Computed values

PBEsol run on full-Heusler AlFe2Ta finished: average volume per atom = 12.5 Å3/atom